DFT results

formula & space group & system & method & ionization energy [eV] \\
\hline
Nb2Te3O11 & P21212 & (011) surface, ending in O (out of TeO2) over O, O, Te, O, TeO (out of TeO2) and O, from the bulk band edges & HSE & 8.0 \\